DFT results

Q: What does detailed balance with unit sticking on RPBE//rev-vdW-DF2 give for atomic Cl adsorbed on Ru/Si-terminated CsCl-type RuSi(110) (remark: the same calculation in rev-vdW-DF2 missed its lab check on binding energies)?
A: The log10 of the thermal desorption rate constant k_des in s⁻¹ at 200 °C is -12.5, the log10 of the thermal desorption rate constant k_des in s⁻¹ at 300 °C is -7.9 and the log10 of the thermal desorption rate constant k_des in s⁻¹ at 400 °C is -4.7.

Task: estimate the RPBE//rev-vdW-DF2 result for the reaction Ni(cyclo[CCHCHCHCH])(CH2CHCH2)* → Ni(CH2CHCH2)* + cyclo[CCHCHCHCH]* on Ni/Si-terminated NiSi(111) (remark: this method puts whole depositions too far uphill).
Answer: ΔE of reaction with adsorbates at infinite separation -0.53 eV

Q: What does ωB97M-V//ωB97X-D3(BJ) give for the gas-phase dissociative ionization e⁻ + IrCp(NH3) → Ir(NH3)⁺ + Cp + 2 e⁻ (remark: not checked against measurements)?
A: The thermodynamic threshold energy at 0 K is 10.22 eV.

Task: estimate the rev-vdW-DF2 result for CH3C(C)(CH3)NH2/Ir(111).
Answer: sum of net atomic Bader charges over the adsorbate -0.08 e, adsorbate-induced work function change, one adsorbate per 1.03 nm² -1.42 eV and highest-frequency harmonic mode of the adsorbate 3417 cm⁻¹

Q: What does B3LYP-D4/C-PCM with no outer waters give for the aqueous [Zr(C2H4NO2)(OH)3(H2O)] complex (distorted octahedral, singlet, ligand bound by 1 amine N and 1 carboxyl O; ligand, in any protonation state: glycinate)?
A: The harmonic wavenumber of the highest-frequency mode is 3846 cm⁻¹.

Task: estimate the PBEsol result for randomly placed Ti vacancies in TiC (Fm-3m) (12.0 per 100 lattice sites, or 24% of the Ti sites) (remark: many defects may have changed form on relaxing; some light atoms bonded to each other; not fully relaxed).
Answer: N(EF) 0.29 states/(eV atom)

Task: estimate the RPBE ΔSCF on r2SCAN+rVV10 geometries result for a C atom (in C2H5O; bonded to 3 H and C) of reacted SiMe3(OEt) (split into C3H9Si (on O) and C2H5O (on Mo)) on Mo(110), with half a layer of O in threefold hollows (2×1) (coverage 0.89 per nm²) (remark: not checked against measurements; other products may be lower).
Answer: core-level C 1s binding-energy shift (relative to C bonded to 3 H and C in gaseous SiMe3(OEt), after adding the adsorbate-free surface's work function) -0.52 eV

Task: estimate the ωB97X-D3(BJ) result for the transition state of the gas-phase reaction Al(CH3CH(CH3)O)(CH3)2 + Si(NH2)(OSiH3)3 → Al(NHSi(OSiH3)3)(CH3CH(CH3)O)(CH3) + CH4 (singlet path; second reactant: a molecular model of an amino group on oxide; surface modeled: silicon oxynitride).
Answer: Al-C distance (breaking bond) 2.13 Å, Al–C Mayer BO (bond being broken) 0.69, H-N distance (breaking bond) 1.31 Å, H–N Mayer BO (bond being broken) 0.34, forming Al–N bond length 1.92 Å and Mayer bond index for the forming Al-N bond 0.68

Q: What does r2SCAN on HSE06 geometries give for the Au_i defect in monoclinic HfO2 (charge 0, spin 1/2, about C1 symmetry, nucleus: O with 3 Hf at 2.08 to 2.12 Å, 2.65 Å from the atom with the most spin) (remark: this charge is never the stable one; in a test radical the isotropic part was over 25% off the all-electron value)?
A: The ¹⁷O isotropic hyperfine coupling constant is -19.1 MHz and the ¹⁷O anisotropic hfi parameter (A∥ − a)/2 is -4.69 MHz.

Task: estimate the rev-vdW-DF2 result for Ru(C2H5)Cp(CO) adsorbed on Ru(0001) (remark: some starts fell apart, so it may be short-lived).
Answer: r_max(C–C), adsorbate-internal bonds 1.52 Å and d(C–O) in the adsorbate 1.24 Å

Task: estimate the rev-vdW-DF2 result for the reaction MoH(NH2)Cp2* → MoHCp2* + NH2* on Mo/N-terminated β-Mo2N(001) (remark: this method missed its lab check).
Answer: activation energy from the adsorbed reactant 0.62 eV

Q: What does r²SCAN give for an O atom (bonded to 2 Ga and 2 Zn; 3.19 Å from the defect) at interstitial H (charge +1; as a hydroxyl; nearest metals Zn at 2.4 Å, Ga at 2.6 Å, Ga at 2.6 Å, Zn at 2.8 Å and Zn at 2.8 Å) in amorphous ternary oxide containing gallium and zinc in a mole ratio of 5 to 1 (remark: not checked against measurements; a learned potential made the glass; without the cell's charged background, about 0.2 eV higher per unit of positive charge; with the core hole its sign may differ)?
A: The initial-state O 1s core-level binding energy shift relative to the O average in the defect-free film is 0.08 eV and the initial-state oxygen 1s core-electron binding energy minus that of the same atom without the defect is -0.01 eV.

Task: estimate the HSE06 result for As on Si's site next to P on Si's site in alpha-quartz SiO2 (P3221) (charge +1, spin 1/2, about C1 symmetry, nucleus: O with 1 P at 1.53 Å and 1 Si at 1.66 Å, 4.32 Å from the atom with the most spin) (remark: this charge is never the stable one).
Answer: ¹⁷O isotropic hyperfine coupling constant -8.54 MHz, ¹⁷O anisotropic hfi parameter (A∥ − a)/2 -3.38 MHz, ¹⁷O CQ -7.16 MHz, η 0.29, Voronoi atomic spin population ρ 0.018 electrons and PAW-sphere s spin population of the atom 0.001 electrons

Task: estimate the harmonic transition-state theory on rev-vdW-DF2 result for Al(CH3)2Br* dissociation into Al(CH3)Br* and CH3* on W(110) (remark: this method missed its lab check on barriers; a bond is so stretched that an adsorbate may be little more than its pieces; no saddle, as the path falls straight to the products; a reactant or product has no intact minimum).
Answer: common logarithm of the rate constant of the back reaction in s⁻¹ per site, at 300 °C and unit coverages 8.2

Q: What does RPBE on r2SCAN geometries give for Ti migration by the vacancy mechanism in RuAl (Pm-3m) (on Al's site, paired with a vacancy of Al, rich limits set by the pure elements or spontaneous vacancies, ignoring other compounds) (remark: the same calculation in r2SCAN missed its lab check; the vacancy wasn't relaxed in its final electronic state; diffusion in real samples may be far faster)?
A: The Q with thermal equilibrium vacancies (Ru-rich limit) is 5.39 eV and the Q with thermal equilibrium vacancies (Al-rich limit) is 6.66 eV.

Q: What does RPBE//rev-vdW-DF2 give for the reaction Ti(cyclo[CCHCHCHCH])(N(CH3)2)3* → Ti(N(CH3)2)3* + cyclo[CCHCHCHCH]* on Al-terminated γ-TiAl(110) (remark: this method puts whole depositions too far uphill)?
A: The ΔE of reaction with adsorbates at infinite separation is -0.27 eV.

Task: estimate the HSE06 on r2SCAN geometries result for a Ga atom (bonded to 4 O; 2.64 Å from the defect) at interstitial H (charge +1; as a hydroxyl; nearest metals Ga at 2.2 Å, Ga at 2.3 Å, Ga at 2.6 Å, Ga at 2.8 Å and Ga at 3.4 Å) in amorphous ternary oxide containing gallium and zinc in a mole ratio of 2 to 1 (remark: such values missed their lab check; a learned potential made the glass).
Answer: ⁷¹Ga C_Q -11.4 MHz

Task: estimate the ωB97X-D3(BJ) result for gaseous MoO(CH3O)Cl2.
Answer: permanent electric dipole moment (μ) 3.70 D

Q: What does r2SCAN-D4//ωB97X-D3(BJ) give for the gas-phase EI fragmentation SiH2(NH2)2 + e⁻ → [SiH(NH2)2]⁺ + H + 2e⁻ (remark: not checked against measurements)?
A: The thermodynamic threshold energy at 0 K is 9.72 eV.

Q: What does LAK give for Pd5GaAs (P4/mmm, #123) (geometry optimized at the r²SCAN level)?
A: The mean Fermi velocity vF is 7.26 ×10⁵ m/s.

Q: What does optB88-vdW//rev-vdW-DF2 give for CH3NH2 adsorbate on TaSi2(10-12), Si-terminated (remark: the same calculation in rev-vdW-DF2 missed its lab check on binding energies)?
A: The harmonic Gibbs free energy of adsorption at 10 Pa and 200 °C is 0.25 eV, the harmonic Gibbs free energy of adsorption at 10 Pa and 300 °C is 0.50 eV and the harmonic Gibbs free energy of adsorption at 10 Pa and 400 °C is 0.75 eV.

Task: estimate the r²SCAN result for interstitial H in amorphous In-Ga-Zn oxide (In:Ga:Zn = 2:1:2) (mean over O sites bonded to 3 In + 1 Ga) (remark: a learned potential made the glass; not checked against measurements).
Answer: ΔE relative to the O-site average, q = +1 0.06 eV

Q: What does r²SCAN give for an O atom (bonded to 1 Ga and 2 Zn; 3.57 Å from the defect) at interstitial H (charge -1; as a hydroxyl; nearest metals Ga at 2.4 Å, Zn at 2.5 Å, Ga at 2.6 Å, Zn at 2.6 Å and Zn at 3.0 Å) in low-density a-InGaZnO4 (ρ = 5.24 g/cm³) (remark: such values missed their lab check; a learned potential made the glass; metals trap two of the electrons, and in HSE06 such forms are almost never as stable as charge +1; includes a lasting rearrangement of the glass; the sign means little, as η is near 1)?
A: The ¹⁷O QCC (C_Q) is 4.45 MHz and the quadrupole asymmetry parameter η is 0.97.

Q: What does ωB97M-V//ωB97X-D3(BJ) give for the gas-phase ion-pair formation e⁻ + Si(NMe2)3(OMe) → Si(NMe2)2(OMe)⁺ + NMe2⁻ + e⁻ (remark: not checked against measurements)?
A: The thermodynamic threshold energy at 0 K is 9.09 eV.